DFT results

Q: What does TASK on r2SCAN+rVV10 geometries give for 2H-WS2 (P63/mmc) with Tc on 4.17% of the W sites (7.7×10²⁰ cm⁻³) (bulk layered crystal, periodic array of neutral dopants, at the undoped r2SCAN+rVV10 lattice, site symmetry mm2, no spin-orbit coupling) (remark: not checked against measurements; another form is close in energy, and other methods may prefer it)?
A: The computed band center of the majority-spin Tc d states within the gap relative to E_VBM is 0.81 eV, the computed bottom of the majority-spin Tc d level in the gap, above the valence band edge is 0.63 eV, the computed majority-spin Tc d gap-level top, E − E_VBM is 0.88 eV, the fractional occupation of the majority-spin Tc d level within the gap is 100 % and the Tc site-projected fraction of the majority-channel Tc d-like gap level is 34 %.